DFT (LDA) run on antipolar orthorhombic (Pbca) HfO2 with Ba on 3.12% of the cation sites and compensating vacancies on 1.56% of the O sites, clamped to the polar phase's (111) plane at 0% biaxial strain, in its own lowest orientation, one quasi-random Hf31BaO63 cell (remark: not checked against measurements) finished: energy relative to the polar Pca21 film = -17.1 meV per formula unit
r2SCAN+rVV10 run on P21/c phase of ZrO₂, clamped to the polar phase's (001) plane at 0% biaxial strain, in its own lowest orientation (remark: not checked against measurements) finished: energy relative to the polar Pca21 film = -30.3 meV per formula unit
DFT-r2SCAN run on antipolar orthorhombic (Pbca) ZrO2 with Sc on 6.25% of the cation sites and compensating vacancies on 1.56% of the O sites, clamped to the polar phase's (111) plane at +1% biaxial strain, in its own lowest orientation, one quasi-random Zr30Sc2O63 cell (remark: not checked against measurements) finished: energy relative to the polar Pca21 film = -2.7 meV per formula unit
HSE06 on r2SCAN+rVV10 geometries run on P21/c Hf₀.₅Zr₀.₅O₂ with 3.12% of the cations replaced by Ca, charge-balanced by O vacancies at 1.56% site concentration, clamped to the polar phase's (001) plane at 0% biaxial strain, in its own lowest orientation, one quasi-random Zr16Hf15CaO63 cell (remark: not checked against measurements) finished: energy relative to the polar Pca21 film = -48.9 meV per formula unit
DFT (LDA) run on polar orthorhombic (Pca21) ZrO₂ with Sr on 3.12% of the cation sites and compensating vacancies on 1.56% of the O sites, clamped to the polar phase's (111) plane at +1% biaxial strain, in its own lowest orientation, one quasi-random Zr31SrO63 cell (remark: not checked against measurements) finished: energy relative to the polar Pca21 film = 0.0 meV per formula unit
DFT-r2SCAN run on t-ZrO₂:Mg (P42/nmc) with 3.12% Mg on the cation sublattice and 1.56% charge-compensating V_O on the O sublattice, clamped to the polar phase's (111) plane at +2% biaxial strain, in its own lowest orientation, one quasi-random Zr31MgO63 cell (remark: the same calculation in r2SCAN+rVV10 missed its lab check; the tetragonal cell is distorted, and is tetragonal only on average) finished: energy relative to the polar Pca21 film = 6.5 meV per formula unit
DFT-PBEsol run on non-polar orthorhombic HfO₂ (space group Pbcn) doped with 6.25 cat.% Ce, clamped to the polar phase's (001) plane at -2% biaxial strain, in its own lowest orientation, one quasi-random Hf30Ce2O64 cell (remark: not checked against measurements) finished: energy relative to the polar Pca21 film = 30.1 meV per formula unit
HSE06 on r2SCAN+rVV10 geometries run on Si-doped tetragonal HfO₂ (P42/nmc) with 6.25% of the cation sites substituted, clamped to the polar phase's (001) plane at 0% biaxial strain, in its own lowest orientation, one quasi-random Hf30Si2O64 cell (remark: the same calculation in r2SCAN+rVV10 missed its lab check; the tetragonal cell is distorted, and is tetragonal only on average) finished: energy relative to the polar Pca21 film = -17.5 meV per formula unit
DFT-PBEsol run on polar orthorhombic (Pca21) HfO2 with Ca on 3.12% of the cation sites and compensating vacancies on 1.56% of the O sites, clamped to the polar phase's (111) plane at +1% biaxial strain, in its own lowest orientation, one quasi-random Hf31CaO63 cell (remark: not checked against measurements) finished: energy relative to the polar Pca21 film = 0.0 meV per formula unit
DFT-r2SCAN run on tetragonal (P42/nmc) HfO2 with Sr on 3.12% of the cation sites and compensating vacancies on 1.56% of the O sites, clamped to the polar phase's (001) plane at -2% biaxial strain, in its own lowest orientation, one quasi-random Hf31SrO63 cell (remark: the same calculation in r2SCAN+rVV10 missed its lab check; the tetragonal cell is distorted, and is tetragonal only on average) finished: energy relative to the polar Pca21 film = 48.6 meV per formula unit
DFT (LDA) run on monoclinic (P21/c) HfO2, clamped to the polar phase's (011) plane at +2% biaxial strain, in its own lowest orientation (remark: not checked against measurements) finished: energy relative to the polar Pca21 film = 21.4 meV per formula unit
HSE06 on r2SCAN+rVV10 geometries run on polar orthorhombic (Pca21) Hf₀.₅Zr₀.₅O₂ with La on 6.25% of the cation sites and compensating vacancies on 1.56% of the O sites, clamped to the polar phase's (001) plane at 0% biaxial strain, in its own lowest orientation, one quasi-random Hf15Zr15La2O63 cell (remark: not checked against measurements) finished: energy relative to the polar Pca21 film = 0.0 meV per formula unit
HSE06 on r2SCAN+rVV10 geometries run on Gd:Hf₀.₅Zr₀.₅O₂ in the antipolar Pbca phase, 6.25 cation% Gd, with compensating V_O on 1.56% of O sites, clamped to the polar phase's (111) plane at 0% biaxial strain, in its own lowest orientation, one quasi-random Hf15Zr15Gd2O63 cell (remark: not checked against measurements) finished: energy relative to the polar Pca21 film = -6.0 meV per formula unit
DFT-PBEsol run on t-ZrO₂:Ca (P42/nmc) with 3.12% Ca on the cation sublattice and 1.56% charge-compensating V_O on the O sublattice, clamped to the polar phase's (001) plane at -1% biaxial strain, in its own lowest orientation, one quasi-random Zr31CaO63 cell (remark: the same calculation in r2SCAN+rVV10 missed its lab check) finished: energy relative to the polar Pca21 film = 13.8 meV per formula unit
HSE06 on r2SCAN+rVV10 geometries run on tetragonal (P42/nmc) Hf0.5Zr0.5O2 with Ti on 6.25% of the cation sites, clamped to the polar phase's (001) plane at -1% biaxial strain, in its own lowest orientation, one quasi-random Hf15Zr15Ti2O64 cell (remark: the same calculation in r2SCAN+rVV10 missed its lab check) finished: energy relative to the polar Pca21 film = 38.1 meV per formula unit
DFT-PBEsol run on Ce-doped tetragonal Hf₀.₅Zr₀.₅O₂ (P42/nmc) with 6.25% of the cation sites substituted, clamped to the polar phase's (111) plane at +3% biaxial strain, in its own lowest orientation, one quasi-random Hf15Zr15Ce2O64 cell (remark: the same calculation in r2SCAN+rVV10 missed its lab check; the tetragonal cell is distorted, and is tetragonal only on average) finished: energy relative to the polar Pca21 film = -3.3 meV per formula unit